Crystal & Symmetry & Case & Method & Result & expt. \\
\hline
gallium antimonide & - & P = 2 GPa & HSE06 & computed VBM–CBM gap 0.98 eV & GaSb (cubic, F-43m) at ambient pressure: band gap = 0.7 eV (300 K) \\
HfTiO & P3m1 & - & r2SCAN+rVV10 & heat of formation -1.93 eV atom⁻¹ & - \\